{"compound": "pristine Cu(111)", "system": "Br atom (in BBr2; bonded to B) of reacted BBr3 (split into BBr2 (on Cu) and Br (on Cu)), surface coverage 1.14 nm⁻²", "method": "r2SCAN ΔSCF on r2SCAN+rVV10 geometries", "remark": "not checked against measurements; other products may be lower", "core-level Br 3d5/2 binding-energy shift (relative to Br bonded to B in gaseous BBr3, after adding the adsorbate-free surface's work function) [eV]": -2.64, "initial-state part of the Br 3d5/2 shift (relative to Br bonded to B in gaseous BBr3, after adding the adsorbate-free surface's work function) [eV]": 0.12, "final-state (screening) part of the Br 3d5/2 shift (relative to Br bonded to B in gaseous BBr3, after adding the adsorbate-free surface's work function) [eV]": -2.76}